DFT results

Si at a subsurface interstitial site of the N-terminated ε-phase TaN(10-11) surface, Si coverage of 1.2 atoms/nm², most favorable site 2.15 to 4.3 Å beneath the surface | rev-vdW-DF2 (remark: this method missed its lab check on pure metals; a host atom moved far off its site; metastable, as a structure with a displaced host atom lies over 1 eV lower) | absorption energy (Si taken from solid Si, negative if exothermic) 7.41 eV | energy relative to Si on the surface 7.78 eV